First-principles data

LAK on r2SCAN geometries predicts that a Ga atom (bonded to 4 O; 2.81 Å from the defect) at interstitial H (charge +1; as a hydroxyl; nearest metals Zn at 2.3 Å, Zn at 2.4 Å, Ga at 2.5 Å, Ga at 2.8 Å and In at 3.2 Å) in InGaZnO$_{4}$ (amorphous, quench rate = 270 K/ps) (remark: such values missed their lab check; a learned potential made the glass; the sign means little, as η is near 1) has a gallium-71 quadrupolar coupling C_Q of -12.2 MHz.